Simulation summary

Crystal & System & Theory & Remark & Result \\
\hline
wurtzite AlN doped with Y (16.7% of all cation sites), with the dopants restricted to alternating c-planes & σ = 0, Al$_{40}$Y$_{8}$N$_{48}$ supercell & r²SCAN+rVV10 & - & mean Z* of Al normal to the c axis 2.59 e; average cc component of the Born effective charge tensor of Al 2.68 e; mean Z* of Y normal to the c axis 3.22 e; average cc component of the Born effective charge tensor of Y 3.20 e; mean Z* of N normal to the c axis -2.69 e; average cc component of the Born effective charge tensor of N -2.77 e \\
polar orthorhombic (Pca21) HfO2 with Al on 6.25% of the cation sites, compensating vacancies on 1.56% of the O sites and uncompensated vacancies on 1.56% of the O sites & stress-free, one quasi-random Hf30Al2O62 cell & r²SCAN+rVV10 & - & mean Born effective charge on Al atoms 3.36 e; mean Born effective charge on Hf atoms 5.10 e; mean Born effective charge on O atoms -2.58 e \\
Zn-Hf co-doped wurtzite AlN with 8.33% Zn and 8.33% Hf on the cation sites & (0001) film, equibiaxial strain -3%, one SQS realization, cell contents Al$_{40}$Zn$_{4}$Hf$_{4}$N$_{48}$ & r²SCAN+rVV10 & - & mean Z* of Al normal to the c axis 2.57 e; average cc component of the Born effective charge tensor of Al 2.70 e; mean Z* of Zn normal to the c axis 1.71 e; average cc component of the Born effective charge tensor of Zn 1.96 e; mean Z* of Hf normal to the c axis 3.58 e; average cc component of the Born effective charge tensor of Hf 4.06 e \\
wurtzite Al$_{0.75}$Sc$_{0.25}$N containing 16.7 at.% gallium relative to total cations & (0001) film, equibiaxial strain -1%, one SQS realization, cell contents Al$_{28}$Sc$_{12}$Ga$_{8}$N$_{48}$ & r²SCAN+rVV10 & - & mean Z* of Al normal to the c axis 2.61 e; average cc component of the Born effective charge tensor of Al 2.71 e; mean Z* of Ga normal to the c axis 2.63 e; average cc component of the Born effective charge tensor of Ga 2.77 e; mean Z* of Sc normal to the c axis 3.01 e; average cc component of the Born effective charge tensor of Sc 3.22 e \\
Zn-Zr co-doped wurtzite Al$_{0.75}$Sc$_{0.25}$N with 4.17% Zn and 4.17% Zr on the cation sites & stress-free, Al$_{32}$Sc$_{12}$Zr$_{2}$Zn$_{2}$N$_{48}$ SQS supercell, one configuration & r²SCAN+rVV10 & - & mean Z* of Al normal to the c axis 2.63 e; average cc component of the Born effective charge tensor of Al 2.76 e; mean Z* of Zr normal to the c axis 3.89 e; average cc component of the Born effective charge tensor of Zr 4.29 e; mean Z* of Sc normal to the c axis 3.02 e; average cc component of the Born effective charge tensor of Sc 3.29 e \\
wurtzite AlN containing 33.3 at.% lanthanum relative to total cations & (0001) film, equibiaxial strain +1%, one SQS realization, cell contents Al$_{32}$La$_{16}$N$_{48}$ & r²SCAN+rVV10 & - & mean Z* of Al normal to the c axis 2.64 e; average cc component of the Born effective charge tensor of Al 2.74 e; mean Z* of La normal to the c axis 3.84 e; average cc component of the Born effective charge tensor of La 3.93 e; mean Z* of N normal to the c axis -3.04 e; average cc component of the Born effective charge tensor of N -3.14 e \\
Al-doped polar orthorhombic HfO$_{2}$ (Pca2₁) with Al on 12.5% of cation sites and charge-compensating vacancies on 3.12% of O sites & (111) film, equibiaxial strain 0%, one SQS realization, cell contents Hf$_{28}$Al$_{4}$O$_{62}$ & r²SCAN+rVV10 & a more distorted form of the stress-free polar phase is lower & mean Born effective charge on Al atoms 3.28 e; mean Born effective charge on Hf atoms 5.10 e; mean Born effective charge on O atoms -2.52 e \\
monoclinic (P21/c) Hf0.5Zr0.5O2 with Al on 6.25% of the cation sites and compensating vacancies on 1.56% of the O sites & clamped to the polar phase's (001) plane at 0% biaxial strain, in its own lowest orientation, one quasi-random Hf15Zr15Al2O63 cell & r²SCAN+rVV10 & - & mean Born effective charge on Al atoms 3.34 e; mean Born effective charge on Hf atoms 5.11 e; mean Born effective charge on Zr atoms 5.20 e; mean Born effective charge on O atoms -2.56 e \\